DFT results

Q: What does r²SCAN+rVV10 give for TaNbO2I4 [Cm] (remark: doubtful: it includes the strain energy of another functional's geometry)?
A: The mixing energy relative to TaOI₂ and NbOI₂ in the C2/m structure is -2.810 meV per atom.